Computed values

formula & space group & case & theory & formation enthalpy [eV/atom] \\
\hline
Mn4Ni15Ga & P4/mmm & - & DFT-r2SCAN & -0.22 \\
rhombohedral AgGeAsSe & R3m, No. 160 & - & DFT-r2SCAN & -0.08 \\
orthorhombic NbLiCs$_2$O$_4$ & Cmc2$_1$, No. 36 & - & DFT-r2SCAN & -2.46 \\
orthorhombic CrK$_2$RbO$_4$ & Fmm2, No. 42 & - & r2SCAN+U & -1.96 \\
Ag2CuTaTe4 & P-42m & - & DFT-r2SCAN & -0.30 \\
orthorhombic NiCaAs$_2$ & Cmcm, No. 63 & - & DFT-r2SCAN & -0.76 \\
cubic Sc$_7$BiAg$_8$Cs$_{16}$Br$_{48}$ & Fm$\bar{3}$m, No. 225 & - & HSEsol & -1.64 \\
triclinic Al$_{12}$In$_{24}$ON$_{36}$ & P1, No. 1 & treated as non-magnetic & DFT-r2SCAN & -0.58 \\